Calculated properties

compound & system & functional & remark & film thickness from the topmost atom of the uncoated substrate to the topmost atom of the monolayer, ignoring hydrogen [Å] \\
\hline
clean anatase TiO$_2$(101) surface & ordered monolayer of the thiol C6HF5S (R-SH → RS* + H*, R = pentafluorophenyl, H* on a surface anion), 2.07 molecules/nm², 2 per cell & rev-vdW-DF2 & this kind of calculation missed its lab check & 4.6 \\